Computed values

MACE-MPA-0 (machine-learned potential) run on MoSn3S8 (space group R-3m) (remark: without LO-TO splitting) finished: highest-frequency Γ mode without LO–TO splitting = 299 cm⁻¹